Simulation summary

Crystal	Space group	Case	Method	Remark	Result
substitutional chlorine impurity (Cl_O) in amorphous In-Ga-Zn-O of composition In:Ga:Zn = 5:1:6	-	threefold O site in the pristine host, with Ga at 1.82 Å and In at 2.13 and 2.19 Å	HSE06	a learned potential made the glass; not checked against measurements; one site in one model; the ion has left its site, so it's more like an interstitial near a neutral vacancy; includes a lasting rearrangement of the glass	(+/-) transition level below the conduction band -1.23 eV
α-quartz SiO2	P3221	Ga on Si's site next to interstitial Na, charge +1, spin 1/2, about C1 symmetry	HSE06	HSE06, which gave the structure, may spread the hole too far	combined contribution of all gallium atoms to the net spin magnetisation -0.01 electrons; combined contribution of all sodium atoms to the net spin magnetisation 0.00 electrons; combined contribution of all oxygen atoms to the net spin magnetisation 1.02 electrons; combined contribution of all silicon atoms to the net spin magnetisation -0.01 electrons